According to GGA-PBE, the (110) surface of rock-salt TiC in Fm-3m (4.6 Å film) has a work function of 4.0 eV. Measurements on it find a work function of 3.7 eV ((110) face). At the GGA-PBEsol level, the (100) surface of HfZrN in Cmmm (11.2 Å film) shows a work function of 3.6 eV. At the DFT-LDA level, the (1 0 0) surface of white tin (tin) (8.9 Å film) shows a work function of 4.6 eV. When it is measured, the work function is 4.4 eV ((100) face). At the revPBE level, the (0 0 1) Pd2Au surface in #63 (4.0 Å film) shows a work function of 5.0 eV. According to PBE+D3(BJ), a freestanding sheet of Zr2S2SeTe in #6 (2 layers) (remark: doubtful) has a work function of 4.9 eV. At the PBE+D3(BJ) level, a bromine atom occupying a tellurium lattice site (BrTe) (3-fold site) in a sheet of Bi2Te3 (bismuth telluride) (16.7% Br) (remark: doubtful) shows a work function of 4.1 eV. At the WC level, a thin (111)-oriented layer of MnNi3 (about 8 Å thick, with Co for the outermost Ni) shows a work function of 4.9 eV. According to r²SCAN, the (001) surface of HfTa2C3 in Immm (14.4 Å film) has a work function of 4.2 eV.